1. tetragonal FeZrSbO6 (space group P4_2nm): G0W0 from r2SCAN least direct gap within one spin by G0W0 from r2SCAN 3.68 eV, splitting of the conduction edge between the spins by G0W0 from r2SCAN 0.00 eV, band gap by G0W0 from r2SCAN 3.67 eV, splitting of the valence edge between the spins by G0W0 from r2SCAN 0.00 eV